DFT results

| compound | space group | case | theory | remark | mean electron effective mass [electron masses] |
|---|---|---|---|---|---|
| GeSi5 | C222 | +1.5% biaxial strain parallel to (001) | DFT (PBEsol) | doubtful: the gap is so narrow that the bands may be inverted | 0.26 |
| Pb2Si3O8 | C2/m | - | DFT (PBEsol) | - | 1.04 |